DFT results

ZnInGaO4 [R3m], point defect Sb(Zn) by DD-RSH-CAM -> minimum Sb–O interatomic distance in charge state +3 1.88 angstrom, off-center displacement of Sb (charge state +3) 0.12 angstrom, minimum Sb–O interatomic distance in charge state +1 2.07 angstrom, off-center displacement of Sb (charge state +1) 0.06 angstrom
tetragonal PbTiO3 [P4mm], point defect Sb(Pb) by r2SCAN meta-GGA -> minimum Sb–O interatomic distance in charge state +3 2.04 angstrom, off-center displacement of Sb (charge state +3) 0.39 angstrom, minimum Sb–O interatomic distance in charge state +1 2.11 angstrom, off-center displacement of Sb (charge state +1) 0.38 angstrom, minimum Sb–O interatomic distance in charge state 0 2.11 angstrom, off-center displacement of Sb (charge state 0) 0.39 angstrom
ordered Hf0.5Zr0.5O2 [P21], point defect Sb(Hf), an ordered alloy by HSE06 hybrid DFT -> minimum Sb–O interatomic distance in charge state +1 1.94 angstrom, off-center displacement of Sb (charge state +1) 0.20 angstrom, minimum Sb–O interatomic distance in charge state -1 2.07 angstrom, off-center displacement of Sb (charge state -1) 0.18 angstrom
Si2ON2 [Cmc21], Sb on Si's site by DD-RSH-CAM -> minimum Sb–O interatomic distance in charge state +1 1.84 angstrom, off-center displacement of Sb (charge state +1) 0.07 angstrom, minimum Sb–O interatomic distance in charge state 0 1.95 angstrom, off-center displacement of Sb (charge state 0) 0.37 angstrom, minimum Sb–N interatomic distance in charge state -1 2.02 angstrom, off-center displacement of Sb (charge state -1) 0.58 angstrom
cubic SrTiO3 [Pm-3m], point defect Sb(Ti) by HSE06 hybrid DFT -> minimum Sb–O interatomic distance in charge state +1 1.95 angstrom, off-center displacement of Sb (charge state +1) 0.00 angstrom
alpha-quartz GeO2 [P3121], Sb on Ge's site by r2SCAN meta-GGA -> minimum Sb–O interatomic distance in charge state -1 1.96 angstrom, off-center displacement of Sb (charge state -1) 0.51 angstrom
cubic Sc2O3 [Ia-3], Sb on Sc's site, on the 8a site with 6 O neighbours at a mean 2.12 Å by r2SCAN meta-GGA -> minimum Sb–O interatomic distance in charge state +2 1.98 angstrom, off-center displacement of Sb (charge state +2) 0.01 angstrom, minimum Sb–O interatomic distance in charge state 0 2.17 angstrom, off-center displacement of Sb (charge state 0) 0.14 angstrom
rhombohedral LaAlO3, point defect Sb(La) by DD-RSH-CAM -> minimum Sb–O interatomic distance in charge state +2 2.02 angstrom, off-center displacement of Sb (charge state +2) 0.67 angstrom, minimum Sb–O interatomic distance in charge state 0 2.20 angstrom, off-center displacement of Sb (charge state 0) 0.56 angstrom
Pb2ZrTiO6 [R3m], point defect Sb(Ti) by DD-RSH-CAM (remark: this charge state isn't settled) -> minimum Sb–O interatomic distance in charge state +1 1.96 angstrom, off-center displacement of Sb (charge state +1) 0.13 angstrom, minimum Sb–O interatomic distance in charge state 0 1.95 angstrom, off-center displacement of Sb (charge state 0) 0.12 angstrom, minimum Sb–O interatomic distance in charge state -1 2.03 angstrom, off-center displacement of Sb (charge state -1) 0.14 angstrom
ferroelectric LiNbO3 [R3c], Sb on Li's site by DD-RSH-CAM (remark: this charge state isn't settled) -> minimum Sb–O interatomic distance in charge state +4 1.95 angstrom, off-center displacement of Sb (charge state +4) 0.14 angstrom, minimum Sb–O interatomic distance in charge state +2 2.15 angstrom, off-center displacement of Sb (charge state +2) 0.07 angstrom
ferroelectric LiTaO3 [R3c], Sb on Ta's site by DD-RSH-CAM -> minimum Sb–O interatomic distance in charge state +2 1.88 angstrom, off-center displacement of Sb (charge state +2) 0.17 angstrom, minimum Sb–O interatomic distance in charge state +1 1.92 angstrom, off-center displacement of Sb (charge state +1) 0.20 angstrom, minimum Sb–O interatomic distance in charge state 0 1.94 angstrom, off-center displacement of Sb (charge state 0) 0.06 angstrom
B-Ta2O5, point defect Sb(Ta) by r2SCAN meta-GGA -> minimum Sb–O interatomic distance in charge state +1 1.94 angstrom, off-center displacement of Sb (charge state +1) 0.17 angstrom, minimum Sb–O interatomic distance in charge state 0 1.91 angstrom, off-center displacement of Sb (charge state 0) 0.10 angstrom, minimum Sb–O interatomic distance in charge state -2 1.99 angstrom, off-center displacement of Sb (charge state -2) 0.12 angstrom